Simulation summary

Task: estimate the GGA-PBEsol result for a neutral V_Ga center (4-fold site) in inverse spinel magnesium gallate in #74 (28-atom supercell).
Answer: total spin moment per cell 2.999 μ_B and maximum atom-resolved spin moment 0.528 μ_B